First-principles data

With HSE06, we obtain for Ag3InSnBi in R3 (remark: doubtful: it includes the strain energy of another functional's geometry) an E<sub>f</sub> of 0.1 eV per atom.
With PBE+U, we obtain for V<sub>2</sub>S<sub>3</sub>O<sub>9</sub> in No. 1 an E<sub>f</sub> of -1.9 eV per atom.
Calculations on Cd<sub>3</sub>Hg<sub>4</sub>STe<sub>6</sub> in No. 160 with PBEsol yield an E<sub>f</sub> of -0.2 eV per atom.
Calculations on TiTeSe in No. 164 with HSE06 (remark: doubtful: it includes the strain energy of another functional's geometry) yield an E<sub>f</sub> of -1.1 eV per atom.
With OFR2, we obtain for CaH2 in Fm-3m an E<sub>f</sub> of -0.6 eV per atom. When CaH2 (orthorhombic, Pnma) is measured, the formation enthalpy is -46.6 kcal/mol, or -0.674 eV/atom.
Calculations on MgTiF6 in Fm-3m with RPA@r²SCAN yield an E<sub>f</sub> of -3.6 eV per atom.
With r2SCAN, we obtain for La3Au2Si4 in C2/m an E<sub>f</sub> of -0.9 eV per atom.
Calculations on Cs<sub>4</sub>CrGeBr<sub>12</sub> in No. 166 with PBEsol yield an E<sub>f</sub> of -1.3 eV per atom.
Calculations on Mn2Ir3Ge in P63/mmc with PBEsol (remark: not the ground state) yield an E<sub>f</sub> of 0.1 eV per atom.
Calculations on Hf<sub>5</sub>Mn<sub>4</sub>Ru in No. 123 with PBEsol yield an E<sub>f</sub> of -0.3 eV per atom.
With rev-vdW-DF2, we obtain for TiNAt in No. 59 an E<sub>f</sub> of -1.3 eV per atom.
With HSE06+D3(BJ), we obtain for Ti3S2Se2Te2 in P3m1 (remark: doubtful: it includes the strain energy of another functional's geometry) an E<sub>f</sub> of -1.0 eV per atom.